According to r2SCAN meta-GGA, C12H5N5O2S6 (P-1) has an electronic band gap at the r2SCAN level without SOC of 0.44 eV.
At the r2SCAN meta-GGA level, silver rhodium selenide (AgRhSe2) (P63/mmc) shows an electronic band gap at the r2SCAN level without SOC of 0.41 eV.
At the r2SCAN meta-GGA level, lanthanum bismuth selenide (LaBi3Se6) (P21/m) shows an electronic band gap at the r2SCAN level without SOC of 1.32 eV.
According to r2SCAN meta-GGA, BC4NaO8 (Cmcm) has an electronic band gap at the r2SCAN level without SOC of 4.04 eV.
At the r2SCAN meta-GGA level, CuCo4GaS8 (F-43m) shows an electronic band gap at the r2SCAN level without SOC of 0.90 eV.
At the r2SCAN meta-GGA level, magnesium cadmium tungsten oxide (MgCd2WO6) (P21/c) shows an electronic band gap at the r2SCAN level without SOC of 3.03 eV.
At the r2SCAN meta-GGA level, scheelite-type IO4Rb shows an electronic band gap at the r2SCAN level without SOC of 3.26 eV.
According to r2SCAN meta-GGA, Rb3LaAc2Te6 (C2/m) has an electronic band gap at the r2SCAN level without SOC of 2.15 eV.